Simulation summary

| formula | theory | minimum adatom–Os distance in the ground-state adsorption geometry [Å] | Δz from the clean surface's topmost atom, at the most stable binding site [Å] | Bader charge at the preferred adsorption site [e] | adatom local spin magnetic moment, magnitude, by Hirshfeld analysis at the energetically most favorable site [μB] | energy in the hcp hollow less that in the fcc hollow [eV] |
|---|---|---|---|---|---|---|
| a single Mg adatom on Os(0001) | r2SCAN+rVV10 | 2.69 | 2.14 | 1.34 | 0.00 | -0.049 |